At the HSE06 level, Si on the Mg site (Si$_{\mathrm{Mg}}$) in MgAl$_2$O$_4$ spinel (space group Fd$\bar{3}$m) (remark: the host's gap may be too narrow) shows a transition level above valence band (+2/0) of 6.12 eV and a transition level below conduction band (+2/0) of 1.06 eV.

At the ωB97X-D3(BJ) level, the product complex of the gas-phase protolysis TiH2Cl2 + H2 → TiH3Cl + HCl (singlet) shows a H-Cl distance (bond that the reaction forms) of 1.29 Å and a H-Cl Mayer bond order (bond that the reaction forms) of 0.95.

According to r²SCAN, interstitial O (O$_{\mathrm{i}}$) in wurtzite AlN (space group P6$_3$mc) (N↑ − N↓ equivalent to 0 μB at q = 0 and 1 μB at q = -1) (remark: one charge is never the lowest (negative U); the carrier changes its orbital on the way; one vibration describes it poorly; such barriers missed their lab check, and real ones can be far lower) has a classical capture barrier from the configuration-coordinate curves (hole capture at charge -1) of 0.35 eV.

At the binary-encounter-Bethe (BEB) theory on G0W0 levels//ωB97X-D3(BJ) level, gaseous P(OH) (name: hydroxophosphorus) (remark: not checked against measurements) shows an electron energy at the peak of the ionization cross section of 70 eV.

At the HSE06 level, substitutional C on an O site with added H near the amorphous Al$_2$O$_3$/amorphous InGaZnO$_4$ interface (1.2 Å into the a-InGaZnO$_4$ from interface 1) (remark: one site in one model; includes a wider rearrangement of the stack; the passivant doesn't stay bonded at the defect; its depth differs with its charge; not checked against measurements) shows a binding energy (positive if bound) relative to interstitial H 4.7 Å into the amorphous InGaZnO4 (Fermi level at the CBM of amorphous InGaZnO4) of 0.01 eV.

At the RPBE ΔSCF on r2SCAN+rVV10 geometries level, a W atom (in C4O4W; bonded to 4 C, and to 2 W of the surface) of the adsorbed product of the step W(CO)5* → W(CO)4* + CO* (earlier: W(CO)6 dissociates at its bond to CO) on bare W(110) (coverage 0.88 per nm²) (remark: its lab check passed, but had no case like this; the product may have lower forms; less sure for a transition metal in a compound) shows a core-level W 4f7/2 binding energy (from the Fermi level, calibrated to one measured line) of 31.17 eV and a core-level W 4f7/2 binding-energy shift (relative to the substrate's own line) of -0.22 eV.

According to r2SCAN+rVV10, the reaction O-H* + O-Sn(NMe2)3* → (O)2Sn(NMe2)2* + HNMe2 (later ligand exchange; following O-H* + Sn(NMe2)4 → O-Sn(NMe2)3* + HNMe2; the grafted Sn is bonded to one O of the surface) on α-cristobalite SiO$_2$(101) surface with 4.9 single silanol groups/nm² (slab area 1.63 nm² per cell) has a change in the cell's outward dipole (after the step, with any gaseous product gone, from the surface before the step) of -0.33 e Å.

At the r2SCAN molecular dynamics level, one impact of a neutral 15 eV Ar atom on initially bare Si(100), with buckled dimers (p(2×2)), after adding 13.5 F per nm² (incident along the normal, aimed at a point 0.1 Å from the highest atom, which is F, on a line that passes 0.10 Å from F 1.0 Å above the top and 1.01 Å from Si 0.2 Å below the top, slab at 0 K, depths below the host's highest atom, negative above it) (remark: one trajectory, not a mean) shows a depth of the projectile (at 1.3 fs) of -4.21 Å, a depth of the projectile (at 8.9 fs) of -3.56 Å, a depth of the projectile (at 16.7 fs) of -2.92 Å, a depth of the projectile (at 23.9 fs) of -2.42 Å, a depth of the projectile (at 27.8 fs) of -2.24 Å and a depth of the projectile (at 55.4 fs) of -1.64 Å.

According to r2SCAN+rVV10, SiH$_2$Cl$_2$ on the clean SrO-terminated tetragonal SrTiO$_3$(001) surface (intact molecule, surface coverage 0.83 nm^-2) (remark: the real surface's reconstruction is left out; a bond of the surface opens) has a deformation energy of the surface of 1.28 eV, a deformation energy of the adsorbate of 3.33 eV, an interaction energy of the deformed adsorbate and surface of -7.67 eV, a nonlocal dispersion term of the adsorption energy of -0.28 eV, a zero-point energy change on adsorption of 0.04 eV and a highest harmonic wavenumber of the adsorbate of 2211 cm-1.

According to LAK on r2SCAN geometries, an O atom (bonded to 1 Ga and 3 Zn; to 1 Ga and 2 Zn without the defect; 3.10 Å from the defect) at interstitial H (charge -1; as H on metal; nearest metals Zn at 1.6 Å, Zn at 1.7 Å, Ga at 2.8 Å, Ga at 3.3 Å and Zn at 3.4 Å) in gallium zinc oxide (amorphous, 1 Ga per 1 Zn) (remark: such values missed their lab check; a learned potential made the glass; usually not the lowest form at this charge; includes a lasting rearrangement of the glass; the sign means little, as η is near 1) has a quadrupole coupling C_Q of ¹⁷O of -2.27 MHz.

At the rev-vdW-DF2//r2SCAN+rVV10 level, the reaction Mn* + 2 Cl* + en(g) → Mn vacancy + MnCl2(en)(g) (en = ethylenediamine) at a top Mn atom (originally bonded to 5 Cl) on MnCl$_2$(10$\bar{1}$4) facet (1.58 nm^2 surface supercell) (remark: not checked against measurements) shows an overall reaction energy per atom removed of 0.56 eV.

According to ωB97M-V/SMD//B3LYP-D4, the aqueous cleavage of the Si-N bond of SiCl(OH)2-NHSiH3 (a cluster model of nitride with leftover Cl) by water (helped by NH3) (plus 3 explicit H2O, etchant conc. 1 M, proceeding associatively) (remark: this method missed its lab check; ωB97M-V's Si-N barriers are far below those from measured etch rates) has a Gibbs energy barrier at 25 °C (largest rise from the reactants or any minimum reached first) of 65.0 kJ/mol, a log10 of the Eyring rate per bond in s⁻¹ (25 °C, 1 mol/L of etchant) of 1.4 and a log10 of the second-order Eyring rate constant per bond in L mol⁻¹ s⁻¹ (25 °C, dilute limit) of 1.4.

At the rev-vdW-DF2 level, a bilayer of WSSe (Se-W-S from the bottom) on WSSe (S-W-Se from the bottom) in AbA BcB stacking (at -2% biaxial strain, sites lettered from the bottom, anions in capitals) (remark: not checked against measurements) shows a valence band maximum relative to the vacuum above of -5.947 eV and a conduction band minimum relative to the vacuum above of -4.516 eV.

At the r2SCAN on HSE06 geometries level, F on O's site next to Sr on Zr's site in monoclinic ZrO2 (space group P21/c) (charge 0, spin 1/2, on the O site with 3 Zr at a mean 2.09 Å, about C1 symmetry, nucleus: Zr with 7 O at 1.99 to 2.37 Å, 2.12 Å from the atom with the most spin) (remark: this charge is never the stable one; the isotropic part lacks core polarization; in a test radical the isotropic part was over 25% off the all-electron value) shows an axial ⁹¹Zr hyperfine coupling b (A∥ = a + 2b) of -1.22 MHz.

At the harmonic transition-state theory on rev-vdW-DF2 level, the reaction RhCp(CO)2* → RhCp(CO)* + CO* on Rh(111) (remark: this method missed its lab check on barriers; an adsorbate's ring lies on the surface, and has nearly left its metal; it probably has a faster way to split) shows a log10 of the backward rate constant in s⁻¹ (300 °C, per site at unit coverages) of 7.1.

At the RPBE on rescaled r2SCAN geometries level, an extra Cl atom in amorphous TaC (in one cell, at the highest saddle of the easiest endless path, with nearby atoms Ta 2.36, Ta 2.39, Ta 2.44, C 2.50, C 2.50, Ta 2.86, Ta 2.97 Å away, without zero-point energy) (remark: not checked against measurements; an unconverged hop may be higher; for H in metallic glasses such barriers are mostly above the measured ones; a learned potential made the glass) shows an activation energy of permeation (per atom, from Cl2 gas) of 4.42 eV.